Within one-shot HSE06 on r²SCAN+rVV10 orbitals and geometries, an m-HfO2 (111) slab in vacuum (P21/c, 2 cation layers) (bare) (remark: not checked against measurements) is found to have a surface energy (mean of both faces) of 1.32 J/m2 and an energy relative to the bulk monoclinic (P21/c) phase of 1004.1 meV per cation.